Computed values

PBEsol on r²SCAN geometries predicts that Os solute in cubic RuTi (space group Pm-3m) (rich limits set by the pure elements or spontaneous vacancies, ignoring other compounds) (remark: the same calculation in r2SCAN missed its lab check) has an equilibrium activation energy of diffusion by Ru vacancies, from its most stable site (Ru-rich) of 7.73 eV and an equilibrium activation energy of diffusion by Ru vacancies, from its most stable site (Ti-rich) of 6.22 eV. HSE06 on r²SCAN geometries gives an O atom (bonded to 1 In and 2 Ga; 2.65 Å from the defect) at interstitial H (charge +1; as a hydroxyl; nearest metals Zn at 2.3 Å, Zn at 2.5 Å, Ga at 2.7 Å, Ga at 3.0 Å and In at 3.0 Å) in amorphous InGaZnO4 (cooled at 270 K/ps) (remark: such values missed their lab check; a learned potential made the glass) a quadrupole coupling C_Q of ¹⁷O of 4.64 MHz. RPBE predicts that Si DB with Si_2O backbonding near the HfSiO4/Si(001) interface (0.6 Å into the Si from interface 2, the lower (001) face of Si against HfSiO4, total charge 0, reaction: Si-Cl + H2O → Si-OH + HCl) (remark: one path at one site in one model; not checked against measurements) has a reaction energy (final less initial state) of 1.43 eV. RPBE//rev-vdW-DF2 gives N2O* dissociation to NO* and N* on the Mo(110) surface with 2.3 preadsorbed EtCp ligands per nm² (1.75 nm² cell) a reverse activation barrier from the separately adsorbed products of 2.31 eV and an energy of the transition state relative to the gas-phase reactant of -1.16 eV. DFT-r2SCAN gives an Al-for-La substitution next to a F-for-O substitution (AlLa–FO) in hexagonal La2O3 (charge +1, at a 6-fold site of O, Cs symmetry, local vibrational mode: the highest of 4, mainly a stretch of O-Al) a share of the mode's kinetic energy (on the defect's Al) of 0.43, a share of the mode's kinetic energy (on an O 1.80 Å from the defect's Al, the highest in share of 3 such) of 0.32, a share of the mode's kinetic energy (on an O 1.80 Å from the defect's Al, the 2nd highest in share of 3 such) of 0.10, a share of the mode's kinetic energy (on an O 1.80 Å from the defect's Al, the 3rd highest in share of 3 such) of 0.08 and an angle of the motion from the c axis (for the defect's Al) of 88 degrees. DFT-PBEsol gives BaZrO3 perovskite with 2 Bi on Ba sites and 1 barium vacancy per 8 f.u. (lowest arrangement found, stress-free, space group P4mm, pseudocubic axes a ≤ b ≤ c) (remark: not checked against measurements; includes local shifts around the defects) a mean polar displacement of Zr along a of 0.000 Å, a mean polar displacement of Zr along b of 0.000 Å and a mean polar displacement of Zr along c of 0.121 Å. DFT-r2SCAN predicts that a Li-for-Zn substitution next to H in an interstitial position (Li_Zn–H_i) in cubic ZnSe (charge 0, atom: Se with 1 H at 1.47 Å and 3 Zn at 2.52 Å, 1.5 Å from the defect) has a Bader charge of Se (ground state) of -0.33 e and a change in the Bader charge of Se (from the perfect crystal) of 0.47 e. DFT-HSE06 gives an ordinary C–C bond carrying an added F atom near the interface of SiO2 on the polar surfaces of 4H-SiC (model 4) (1.1 Å into the 4H-SiC from interface 1, the Si face, (0001), of 4H-SiC against SiO2) (remark: one site in one model; the passivant doesn't stay bonded at the defect; its depth differs with its charge) a length of the F atom's shortest bond, to Si (charge state -1) of 1.697 Å and an intrinsic atomic orbital (IAO) charge of the F atom (charge state -1) of -0.62 e. DFT-PBEsol gives the band of the bend of CH bonded to two C and Pt (mixed with the bend of CH bonded to two C and Ir; the 4th highest in wavenumber of 4 such; one mode per cell) at the reacting site after the step Pt(MeCp)Me3 → Pt(MeCp)Me2* + Me* on pristine Ir(111) slab (1.0 nm² cell) (remark: such values missed their lab check in r2SCAN+rVV10; other bonds also changed, which the equation doesn't show; the product may have lower forms) a harmonic wavenumber of 838 cm-1. transition-state theory on HSE06-D3(BJ)//r²SCAN+rVV10 with a ωB97M-V cluster correction gives the reaction N-H* + SiHMe3 → N-SiMe3* + H2 (first ligand exchange) on β-Si3N4(0001) terminated with 6.0 NH2 and 6.0 NH groups per nm² (1.50 nm² cell) (remark: r2SCAN+rVV10 missed its lab check on barriers) a log10 of the rate of crossing the barrier in s⁻¹ (from the gas at 1 Torr, per free site, 100 °C) of -18.9, a log10 of the rate of crossing the barrier in s⁻¹ (from the gas at 1 Torr, per free site, 200 °C) of -14.9, a log10 of the rate of crossing the barrier in s⁻¹ (from the gas at 1 Torr, per free site, 300 °C) of -12.2, a log10 of the rate of crossing the barrier in s⁻¹ (from the gas at 1 Torr, per free site, 400 °C) of -10.4, a log10 of the rate constant of crossing the barrier in s⁻¹ (from the adsorbed state, 100 °C) of -12.0 and a log10 of the rate constant of crossing the barrier in s⁻¹ (from the adsorbed state, 200 °C) of -7.1. DD-PBE0 on HSE06 geometries gives a Li-for-Ga substitution next to a P-for-N substitution (LiGa–PN) in wurtzite GaN (space group P6_3mc) (charge +1, spin 1/2, about C1 symmetry, nucleus: Ga with 3 N at 1.92 to 1.95 Å and 1 P at 2.33 Å, 2.33 Å from the atom with the most spin, mean of 2 alike) (remark: this charge is never the stable one) a quadrupole coupling eQVzz/h of ⁶⁹Ga of 24.6 MHz and a net spin on the atom (in its Voronoi cell) of 0.030 electrons. DFT-r2SCAN predicts that Al interstitial at the C-core 90° basal Shockley partial dislocation in hexagonal SiC (space group P6_3mc) (4H polytype, Burgers vector 1/3⟨1-100⟩, line along ⟨11-20⟩, glide plane (0001), core structure: glide set, with the double-period reconstruction, one defect per 12.3 Å of line) has a distance from Al to its nearest atom (in the bulk, charge +3) of 1.89 Å and a Löwdin charge of Al (in the bulk, charge +3) of 0.89 e. HSE06 ΔSCF on r²SCAN+rVV10 geometries gives an O atom (bonded to Ru) of intact adsorbed RuO4 on bare monoclinic HfO2(001) (coverage 0.95 per nm²) (remark: not checked against measurements; the surface is metastable, as it has a lower form; a bond of the surface opens; less sure, as electrons probably drifted into a level that the hole pulls down) a core-level O 1s binding-energy shift (relative to O bonded to Ru in gaseous RuO4) of -1.30 eV. LAK on r²SCAN geometries gives an In atom (bonded to 4 O; to 5 O without the defect; 2.68 Å from the defect) at an O vacancy (charge +2; the missing O was bonded to 2 In, 1 Ga and 1 Zn; nearest metals In at 2.1 Å, Ga at 2.4 Å, In at 2.7 Å, Zn at 2.7 Å and In at 3.5 Å) in amorphous In-Ga-Zn oxide (In:Ga:Zn = 2:1:1) (remark: such values missed their lab check, which had only other elements; a learned potential made the glass) a quadrupole coupling C_Q of ¹¹⁵In of 282 MHz. rev-vdW-DF2 predicts that the band of the bend of OH bonded to Si (the lower in wavenumber of 2 such; one mode per cell) at the reacting site after the step O-HfCl3* + tBuOH → O-HfCl2(OtBu)* + HCl (earlier: HfCl4 binds at O-H and loses Cl as HCl) on SiO2(101) (α-cristobalite, 4.9 single silanols/nm²) (1.6 nm² cell) (remark: such values missed their lab check in r2SCAN+rVV10; the product may have lower forms) has a harmonic wavenumber of 855 cm-1. rev-vdW-DF2 predicts that the reaction HfI4(g) + 7/3 SiH3CH3(g) → HfSi(s) + 4/3 SiI3CH3(g) + 3 H2(g) + CH4(g) (remark: this method missed its lab check, putting depositions too far uphill) has an electronic reaction energy of -0.04 eV, a reaction free energy with each gas at 1 bar (200 °C) of -0.87 eV, a reaction free energy with each gas at 1 bar (300 °C) of -1.03 eV and a reaction free energy with each gas at 1 bar (400 °C) of -1.20 eV. HSE06-D3(BJ)//r²SCAN+rVV10 predicts that the etch step (*Si)2(*SiH)SiH + F2(g) → (*Si)(*SiH)SiHF + *SiF (F2 breaking the Si-Si back bond; doped with P; P in place of a subsurface Si, two bonds from the site) on dimerized Si(100)-(2×1) with one terminal Si-H bond per dimer atom (1.18 nm² cell) (remark: for very heavy doping, and the dopant's effect is uncertain by about 0.1 eV; its electronic state is in doubt; its k-points omit Γ, so the gap may be too wide) has a calculated gap of the thin slab with its surface states (after the step, with any gaseous product gone) of 0.22 eV, a highest occupied level of the slab (after the step, with any gaseous product gone, relative to vacuum) of -3.80 eV and a lowest unoccupied level of the slab (after the step, with any gaseous product gone, relative to vacuum) of -3.58 eV. ωB97M-V/SMD//B3LYP-D4 with no outer waters gives the [TiF(OH)(H2O)4]²⁺, H⁺/[TiF(H2O)5]²⁺ couple in aqueous solution (remark: this method missed its lab check; the method's mean absolute error on like measurements is 0.49 V) a standard reduction potential vs SHE of 0.71 V. r²SCAN molecular dynamics predicts that one impact of a neutral 50 eV Ar atom on clean MgO(100) surface (incident along the normal, aimed at a point 0.1 Å from the highest Mg atom, on a line that passes 0.10 Å from Mg at the top and 0.09 Å from O 2.1 Å below the top, slab at 0 K, depths below the host's highest atom, negative above it) (remark: one trajectory, not a mean) has a gain in potential energy (at 0.8 fs) of -0.03 eV, a gain in potential energy (at 5 fs) of -0.05 eV, a gain in potential energy (at 9.2 fs) of 0.00 eV, a gain in potential energy (at 13.4 fs) of 0.91 eV, a gain in potential energy (at 17.7 fs) of 10.84 eV and a gain in potential energy (at 20.8 fs) of 21.69 eV. LC-ωPBE-D3(BJ)/SMD//B3LYP-D4 predicts that W–O bond cleavage in WO2(OH)-OWO2OH (a cluster model of WO3) by HF in aqueous solution (6 further explicit waters, etchant at 1 mol/L, a path on which the metal first binds the new group) (remark: this method missed its lab check; the metal has fewer neighbors than in many solids, so may react far more easily than its film; the metal may hold too few waters; ωB97M-V's barriers on metals are below measured ones; forms with a further bridge, which can be much lower, were left out) has a Gibbs energy barrier at 25 °C (largest rise from the reactants or any minimum reached first) of 61.7 kJ/mol and a log10 of the Eyring rate per bond in s⁻¹ (25 °C, 1 mol/L of etchant) of 2.0. DFT-r2SCAN predicts that Mn diffusion via vacancies in tetragonal Ru2Al3 (space group I4/mmm) (on Al's site, paired with a vacancy of Al) (remark: not checked against measurements; an upper bound; activation energies built on it missed their lab check) has a migration barrier (within the (001) plane) of 0.89 eV, a upper bound on the migration barrier (in all three dimensions) of 3.54 eV and a top of the highest hop in which the guest moves (above the lowest guest-vacancy pair) of 0.52 eV. ωB97X-D3(BJ) gives the IrCl2I···AlClI2 product complex formed by gas-phase ligand exchange between IrCl3 and AlI3 (triplet) a Al-Cl distance (bond that the reaction forms) of 2.07 Å and a Al-Cl Mayer bond order (bond that the reaction forms) of 1.25. optB88-vdW//rev-vdW-DF2 gives the reaction H2* → 2 H* on Si-terminated MnP-type RhSi(011) (axes b < a < c) precovered with 18.9 F per nm² (1.58 nm² cell) (remark: not checked against measurements; the surface itself rearranges; the layer rearranges into a lower form than its reference; an adsorbed state may be short-lived; the layer has a lower arrangement that the search missed; may include a further rebuilding of the surface) a reaction energy (each species adsorbed separately) of 5.14 eV. rev-vdW-DF2 predicts that the reaction Ru(cyclo[CH2CHCHCHCHCH])* → Ru* + cyclo[CH2CHCHCHCHCH]* on Al/Ru-terminated RuAl(110) (remark: this method puts whole depositions too far uphill; an adsorbate's ring lies on the surface, and has nearly left its metal) has a reaction energy (each species adsorbed separately) of 0.38 eV. optB86b-vdW on r²SCAN geometries gives Ti on Hf's site in HfB2 (space group P6/mmm) (remark: not checked against measurements; may not be converged with the cell's size) a solution energy (against bulk Ti and bulk Hf) of 0.10 eV. DFT-HSE06 gives a P-for-As substitution (PAs) in luzonite-type Ga3AlAs4 (an ordered alloy, with the pure elements as reservoirs) (remark: not checked against measurements) a formation energy with Fermi level in mid gap of -0.13 eV, a most stable charge with Fermi level in mid gap of 0.00 e and a formation energy with Fermi level at valence band top (charge 0) of -0.13 eV. ωB97M-V/SMD//B3LYP-D4 gives the aqueous cleavage of the Si-H bond of Si-H at a corner of a ten-atom cage cut from silicon and capped with H, as on a (111) face (a cluster model of silicon) by water (helped by H3PO4) (3 further explicit waters, etchant at 1 mol/L, an alternative to the lowest path found, direct path with no adduct) (remark: this method missed its lab check) a Gibbs energy barrier at 25 °C (largest rise from the reactants or any minimum reached first) of 166.7 kJ/mol. HISS gives Au on Ti's site in rutile TiO2 (space group P42/mnm) (net spin 1 μB at charge 0 and 0 μB at charge -1, in a metastable form at charge 0 and -1) (remark: one charge is never the lowest (negative U); depends on the cell's size; the host also self-traps holes; a lower state was found; such values missed their lab check) an emission width at 0 K (hole capture at charge -1) of 0.61 eV. ωB97M-V/SMD//B3LYP-D4 gives hydrolytic cleavage of the silicon–oxygen bond of the SiO2 model compound Si(OH)3-OSi(OSiH3)3 by H2O in an aqueous medium (3 further explicit waters, in pure water, an alternative to the lowest path found, associative path) (remark: this method missed its lab check) a Gibbs energy barrier at 25 °C (largest rise from the reactants or any minimum reached first) of 78.2 kJ/mol. rev-vdW-DF2 predicts that the solid phase of Fe(C6H4NS)(C5H5) (molecular crystal, space group Pnma, 4 formula units per primitive cell) (remark: this method missed its lab check on differences between like compounds; probably too high, as the crystal has no thermal expansion or disorder) has a sublimation entropy at 298 K and 1 bar of 209 J/(mol K). r²SCAN+rVV10//rev-vdW-DF2 gives CH3CH(CH3)OH(ads) → CH3CH(CH2)OH(ads) + H(ads) on Ru(0001) at a CH3 precoverage of 5.9 nm⁻² (1.02 nm² cell) (remark: the same calculation in rev-vdW-DF2 missed its lab check on clean surfaces' barriers; any barrier to entering the layer is left out) an energy of the transition state relative to the gas-phase reactant of 0.20 eV. HSE06 on r²SCAN geometries predicts that an O atom (bonded to 1 Ga and 3 Zn; 3.16 Å from the defect) at an O vacancy holding two H (charge 0; as two H on metals; the missing O was bonded to 4 Zn; nearest metals Zn at 1.6 Å, Zn at 1.8 Å, Zn at 2.3 Å, Zn at 2.6 Å and Zn at 3.4 Å) in amorphous Ga-Zn-O with Ga:Zn = 1:2 (remark: such values missed their lab check; a learned potential made the glass) has a quadrupole coupling C_Q of ¹⁷O of 3.34 MHz.